Computed values

RhPdBi4 in P4/mmm, No. 123
functional: DFT-PBEsol
remark: without LO-TO splitting
highest Γ-point phonon frequency: 133 cm⁻¹

Ru3GeSi2 in P4/mmm, No. 123
functional: DFT-PBEsol
remark: without LO-TO splitting
highest Γ-point phonon frequency: 444 cm⁻¹

Cs2HgBr in Cmcm, No. 63
functional: DFT-PBEsol
remark: without LO-TO splitting
highest Γ-point phonon frequency: 79 cm⁻¹

LiGeBiTe3 in P3m1, No. 156
functional: DFT-PBEsol
remark: without LO-TO splitting
highest Γ-point phonon frequency: 226 cm⁻¹

Fe4IrAl5 in P4/mmm, No. 123
functional: DFT-PBEsol
remark: without LO-TO splitting
highest Γ-point phonon frequency: 399 cm⁻¹

Sr5N2S2 in C2/m, No. 12
functional: DFT-PBEsol
remark: without LO-TO splitting
highest Γ-point phonon frequency: 376 cm⁻¹

AsSeCl in C2/m
functional: PBEsol+D3
remark: without LO-TO splitting
highest Γ-point phonon frequency: 280 cm⁻¹

CdHg2Zn2Te5 in C2, No. 5
functional: PET-OMAD-S (machine-learned potential)
remark: without LO-TO splitting
highest Γ-point phonon frequency: 178 cm⁻¹

In2AlAs2Sb in Cm
functional: DFT-PBEsol
remark: without LO-TO splitting
highest Γ-point phonon frequency: 337 cm⁻¹

Sc3RhNi2 in P4/mmm, No. 123
functional: DFT-PBEsol
remark: without LO-TO splitting
highest Γ-point phonon frequency: 290 cm⁻¹

K2NaSbO4 in I-4
functional: MACE-MPA-0+D3(BJ) (machine-learned potential)
remark: without LO-TO splitting
highest Γ-point phonon frequency: 715 cm⁻¹

SrAu2ZnSn in I-4m2, No. 119
functional: DFT-PBEsol
remark: without LO-TO splitting
highest Γ-point phonon frequency: 155 cm⁻¹